{"compound": "wurtzite GaN", "space_group": "P63mc", "system": "As on N's site next to Fe on Ga's site, charge 0, spin 5/2, about C3v symmetry, nucleus: Ga with 3 N at 1.93 to 1.94 Å and 1 As at 2.27 Å, 3.8 Å from the atom with the most spin, mean of 3 alike", "method": "DD-PBE0 on HSE06 geometries", "remark": "the isotropic part lacks core polarization", "Fermi contact term for ⁶⁹Ga [MHz]": 7.00, "axial hyperfine coupling constant b of ⁶⁹Ga (with A∥ = a + 2b) [MHz]": 1.52}